According to DFT-HSE06, Cu incorporated on the W sublattice (Cu_W) in cubic WO3 (#221) (1 out of 8) (remark: doubtful: the moment doesn't fit the electron count, so bands are partly filled on this k-mesh) has a calculated HOMO-LUMO energy gap ΔEHL of 0.000 eV, a cell spin magnetic moment of 0.750 Bohr magnetons and a largest local spin magnetic moment μ_spin of 0.075 Bohr magnetons.
At the DFT-HSE06 level, a neutral missing W atom (v_W) (next to 6 Se) in hexagonal W3Se2Te4 (#187) (periodic cell with 36 atoms) (remark: doubtful: the moment doesn't fit the electron count, so bands are partly filled on this k-mesh) shows a calculated HOMO-LUMO energy gap ΔEHL of 0.000 eV, a cell spin magnetic moment of 1.5 Bohr magnetons and a largest local spin magnetic moment μ_spin of 0.183 Bohr magnetons.
According to DFT-HSE06, Ga incorporated on the Nb sublattice (Ga_Nb) in triclinic Nb2O5 (#2) (1 out of 8) has a calculated HOMO-LUMO energy gap ΔEHL of 0.351 eV, a cell spin magnetic moment of 2 Bohr magnetons and a largest local spin magnetic moment μ_spin of 0.944 Bohr magnetons.
According to SG4, a neutral Ge vacancy (site 6 of 7) in Ge11Si (R3) (48-atom cell) has a calculated HOMO-LUMO energy gap ΔEHL of 0.000 eV.
According to DFT-r2SCAN, Al substituting for As in CdAs2 (I4122) (1 in 16) has a calculated HOMO-LUMO energy gap ΔEHL of 0.000 eV.
According to DFT-PBEsol, Co incorporated on the Mg sublattice (Co_Mg) in post-perovskite MgGeO3 (#63) (1 out of 6) has a calculated HOMO-LUMO energy gap ΔEHL of 0.403 eV.
According to DFT-PBEsol, O incorporated on the As sublattice (O_As) (site 1 of 7) in monoclinic In3Al4As7 (#8) (1 out of 21) (remark: doubtful: the moment doesn't fit the electron count, so bands are partly filled on this k-mesh) has a calculated HOMO-LUMO energy gap ΔEHL of 0.000 eV.
According to mBEEF, neutral antisite Al on the Fe sublattice (Al_Fe) in tetragonal FeGaAl (#107) (periodic cell with 27 atoms) (remark: doubtful) has a calculated HOMO-LUMO energy gap ΔEHL of 0.000 eV.